Compound, Case, Theory, Remark, Quadrupole coupling constant C_Q of ¹¹⁵In [MHz], EFG asymmetry parameter η
low-density amorphous structure of InGaZnO₄ at 4.75 grams per cubic centimetre, "In atom (bonded to 5 O; 3.70 Å from the defect) at an O vacancy holding one H (charge +1; as H on metal; the missing O was bonded to 3 In; nearest metals In at 2.2 Å, In at 2.2 Å, In at 3.0 Å, Zn at 3.2 Å and In at 3.7 Å)", r²SCAN, "such values missed their lab check, which had only other elements; a learned potential made the glass", 263, 0.63